{"compound": "ZrWMo", "space_group": "Imma", "system": "+0.5% biaxial strain in the (001) plane", "method": "DFT-PBEsol", "density of electronic states g(E) within roughly 0.2 eV on either side of the Fermi level [states/eV per atom]": 0.504, "E(ε) − E(0) [meV/atom]": 0.719, "average in-plane stress (tensile positive) [GPa]": 1.411}
{"compound": "AlB2-type YB2", "space_group": "P6/mmm", "system": "+2.4% biaxial strain in the (0001) plane", "method": "WC", "density of electronic states g(E) within roughly 0.2 eV on either side of the Fermi level [states/eV per atom]": 0.316, "average electron speed at the Fermi level [10⁵ m/s]": 6.021}
{"compound": "ZrPtAs2Cl2", "space_group": "P2/m", "method": "PW91", "remark": "doubtful", "density of electronic states g(E) within roughly 0.2 eV on either side of the Fermi level [states/eV per atom]": 0.344}
{"compound": "Au₂PdIn", "space_group": "No. 123", "method": "rSCAN", "density of electronic states g(E) within roughly 0.2 eV on either side of the Fermi level [states/eV per atom]": 0.390, "average electron speed at the Fermi level [10⁵ m/s]": 7.710}
{"compound": "Ti₂CoCu", "space_group": "No. 123", "system": "-2% [100] uniaxial strain", "method": "DFT-PBE", "density of electronic states g(E) within roughly 0.2 eV on either side of the Fermi level [states/eV per atom]": 1.149, "average electron speed at the Fermi level [10⁵ m/s]": 2.830}
{"compound": "NbW₂", "space_group": "No. 69", "method": "PW91", "density of electronic states g(E) within roughly 0.2 eV on either side of the Fermi level [states/eV per atom]": 0.450, "average electron speed at the Fermi level [10⁵ m/s]": 8.093}
{"compound": "TaCrH", "space_group": "No. 38", "method": "DFT-PBEsol", "density of electronic states g(E) within roughly 0.2 eV on either side of the Fermi level [states/eV per atom]": 0.606, "average electron speed at the Fermi level [10⁵ m/s]": 3.800}
{"compound": "fcc Ba", "method": "r2SCAN+D4", "density of electronic states g(E) within roughly 0.2 eV on either side of the Fermi level [states/eV per atom]": 1.495, "average electron speed at the Fermi level [10⁵ m/s]": 2.405, "elastic modulus C11 [GPa]": 5.81, "elastic modulus C12 [GPa]": 8.60, "elastic modulus C44 [GPa]": 8.28}
{"compound": "Ta₃S₅Te", "system": "nanosheet, biaxial strain ε_∥ = +1%", "method": "DFT (LDA)", "remark": "doubtful", "density of electronic states g(E) within roughly 0.2 eV on either side of the Fermi level [states/eV per atom]": 0.339}
{"compound": "FeCoPt", "space_group": "C2/m", "system": "+3% biaxial strain in the (100) plane, other dimensions held", "method": "rSCAN", "density of electronic states g(E) within roughly 0.2 eV on either side of the Fermi level [states/eV per atom]": 0.768, "spin polarization near E_F [%]": -63.48, "largest local spin magnetic moment μ_spin [μB]": 3.108}
{"compound": "V₂SbTe₂", "space_group": "No. 194", "system": "at the lattice parameters of Ni₂SbTe₂", "method": "DFT (LDA)", "density of electronic states g(E) within roughly 0.2 eV on either side of the Fermi level [states/eV per atom]": 1.039, "spin polarization near E_F [%]": 77.70, "largest local spin magnetic moment μ_spin [μB]": 0.567}
{"compound": "ReTe₂", "space_group": "No. 160", "method": "rev-vdW-DF2", "density of electronic states g(E) within roughly 0.2 eV on either side of the Fermi level [states/eV per atom]": 0.813, "average electron speed at the Fermi level [10⁵ m/s]": 2.537}